DFT results

| formula | symmetry | system | theory | remark | result |
|---|---|---|---|---|---|
| (010) Mn2Co3Si surface | Cmmm | 11.9 Å thick | HISS | doubtful: it includes the strain energy of another functional's geometry | E_surf 1.65 J/m^2 |
| ScHfZr6 | P-6m2 | - | HSE12 | - | density of states N(E) averaged over approximately EF ± 0.4 eV 0.495 states/eV per atom |
| (001) Ta2WGe6 surface | C222 | 13.4 Å thick | HSE06 hybrid DFT | doubtful: it includes the strain energy of another functional's geometry | E_surf 1.75 J/m^2 |
| SrPdBi2O6 | R3 | tellurium replacing bismuth (Te_{Bi}) (site 2 of 2), 1 out of 8 | PET-OMat-S+D3(BJ) (machine-learned potential) | - | substitutional energy 1.03 eV |
| (11-20) Ta4C2N surface | R-3m | 6.2 Å thick | BEEF-vdW | - | density of states N(E) averaged over approximately EF ± 0.2 eV 0.668 states/eV per atom |
| PdCu5 | Cmmm | - | DFT (PBEsol) | - | theoretical band gap Eg 0.00 eV |
| TiWO3 | C2/m | (100) surface, 20.8 Å film | SCAN+rVV10 | - | work function φ 4.19 eV |
| CsLiTeBr4Cl2 | C2 | - | DFT (PBEsol) | - | bulk modulus B 12 GPa |